Compound & Space group & Method & Remark & K/G & Longitudinal speed of sound [km s⁻¹] & Shear-wave speed c$_{s}$ [km s⁻¹] & Average sound velocity [km s⁻¹] & θ$_{D}$ [K] & Minimum lattice thermal conductivity κ$_{min}$ [W/(m·K)] & experimental value \\
\hline
Y$_{3}$Ag$_{3}$ZrSe$_{8}$ & R$\bar{3}$m & r2SCAN+rVV10 & - & 3.08 & 3.76 & 1.79 & 2.01 & 205 & 0.48 & - \\
NiV$_{2}$Te$_{6}$ & C2/m & r2SCAN+rVV10 & metallic, and in good metals electrons carry most of the heat & 2.29 & 2.83 & 1.49 & 1.66 & 169 & 0.38 & - \\
Mg$_{4}$Sb$_{2}$N & I4/mmm & r2SCAN & metallic, and in good metals electrons carry most of the heat & 2.89 & 4.75 & 2.31 & 2.60 & 288 & 0.72 & - \\
MgFeGeO$_{4}$ & Imma & r2SCAN+U & - & 2.12 & 7.72 & 4.15 & 4.64 & 633 & 1.9 & - \\
indium orthoniobate (InNbO$_{4}$) & Cmcm & r2SCAN & - & 2.07 & 4.93 & 2.67 & 2.98 & 362 & 0.95 & - \\
C$_{10}$H$_{12}$CdN$_{4}$O$_{4}$ & P$\bar{1}$ & r2SCAN+rVV10 & - & 1.96 & 3.91 & 2.15 & 2.40 & 330 & 0.98 & - \\
Sn$_{5}$GeSe$_{6}$ & C2/m & r2SCAN+rVV10 & metallic, and in good metals electrons carry most of the heat & 1.68 & 4.06 & 2.34 & 2.60 & 261 & 0.55 & - \\
RhPtZn4Si2 & P-6m2 & r2SCAN & metallic, and in good metals electrons carry most of the heat & 2.50 & 5.16 & 2.64 & 2.95 & 359 & 0.97 & - \\
EuMg2 & P63/mmc & r2SCAN & metallic, and in good metals electrons carry most of the heat & 1.41 & 3.84 & 2.32 & 2.57 & 248 & 0.50 & - \\
Cu2FeF9 & P-3m1 & r2SCAN+U & - & 2.06 & 7.20 & 3.91 & 4.36 & 548 & 1.5 & - \\
rocksalt lanthanum monoantimonide & - & r2SCAN+rVV10 & - & 1.70 & 4.06 & 2.33 & 2.59 & 236 & 0.45 & Debye temperature = 190 K (NaCl type, single crystal) \\
TbCd2 & P6/mmm & r2SCAN & metallic, and in good metals electrons carry most of the heat & 1.77 & 3.52 & 2.00 & 2.23 & 229 & 0.50 & - \\
LaY$_{3}$O$_{6}$ & C2 & r2SCAN & - & 2.42 & 6.38 & 3.29 & 3.68 & 437 & 1.1 & - \\
Ta$_{3}$W$_{4}$ & I4/mmm & r2SCAN & metallic, and in good metals electrons carry most of the heat & 2.34 & 4.78 & 2.49 & 2.79 & 325 & 0.83 & - \\
Ca4GaSi3 & Pmm2 & r2SCAN & metallic, and in good metals electrons carry most of the heat & 1.29 & 6.33 & 3.91 & 4.32 & 443 & 0.94 & - \\
SrSn$_{2}$Sb & P4/mmm & r2SCAN+rVV10 & metallic, and in good metals electrons carry most of the heat & 2.28 & 3.40 & 1.78 & 2.00 & 195 & 0.42 & - \\
LaScSi & I4/mmm & r2SCAN & metallic, and in good metals electrons carry most of the heat & 1.51 & 5.18 & 3.07 & 3.40 & 343 & 0.72 & - \\
Mg$_{3}$RuIr$_{2}$Sn$_{3}$ & P$\bar{6}$2m & r2SCAN & metallic, and in good metals electrons carry most of the heat & 2.38 & 4.57 & 2.37 & 2.65 & 302 & 0.76 & - \\
Sr$_{8}$MnFe$_{7}$O$_{24}$ & Pm$\bar{3}$m & r2SCAN+U & metallic, and in good metals electrons carry most of the heat & 1.59 & 7.34 & 4.30 & 4.76 & 631 & 1.8 & - \\
C$_{24}$H$_{20}$N$_{2}$O$_{12}$ & P$\bar{1}$ & r2SCAN+rVV10 & - & 2.53 & 4.63 & 2.35 & 2.64 & 375 & 1.2 & - \\
MgZn$_{4}$Te$_{5}$ & P3m1 & r2SCAN+rVV10 & - & 2.32 & 3.81 & 2.00 & 2.23 & 216 & 0.46 & - \\
KAg$_{2}$PSeS$_{3}$ & Cm & r2SCAN & - & 2.93 & 3.75 & 1.82 & 2.04 & 212 & 0.50 & - \\
Be$_{4}$Te$_{3}$Se & P$\bar{4}$m2 & r2SCAN & - & 1.40 & 5.04 & 3.05 & 3.37 & 362 & 0.81 & - \\
TlErSe$_{2}$ & R$\bar{3}$m & r2SCAN+rVV10 & - & 1.70 & 3.29 & 1.89 & 2.10 & 206 & 0.43 & - \\
Y2IrSi2 & C2/m & r2SCAN & metallic, and in good metals electrons carry most of the heat & 1.49 & 5.51 & 3.28 & 3.63 & 401 & 0.92 & - \\
Al$_{2}$AsSe$_{4}$ & P4/nnc & r2SCAN+rVV10 & - & 1.29 & 3.82 & 2.36 & 2.60 & 265 & 0.56 & - \\
barium metagermanate (BaGeO$_{3}$) & P$\bar{1}$ & r2SCAN & - & 2.84 & 4.29 & 2.10 & 2.36 & 273 & 0.71 & - \\
Pb$_{3}$(IO$_{3}$)$_{2}$Cl$_{4}$ & C2/c & r2SCAN & - & 2.06 & 2.79 & 1.51 & 1.69 & 184 & 0.43 & - \\
CrNi$_{15}$Zn$_{4}$ & P4/mmm & r2SCAN & metallic, and in good metals electrons carry most of the heat & 2.23 & 5.86 & 3.10 & 3.47 & 465 & 1.4 & - \\
SrLa$_{3}$Al$_{8}$ & R3m & r2SCAN & metallic, and in good metals electrons carry most of the heat & 1.38 & 5.40 & 3.28 & 3.62 & 381 & 0.83 & - \\
Zn$_{2}$Fe$_{3}$RhO$_{8}$ & R$\bar{3}$m & r2SCAN+U & - & 2.81 & 6.92 & 3.40 & 3.82 & 514 & 1.6 & - \\
Ca$_{4}$NiCo$_{3}$Si$_{8}$O$_{24}$ & P1 & r2SCAN+U & - & 1.84 & 7.42 & 4.17 & 4.64 & 619 & 1.8 & - \\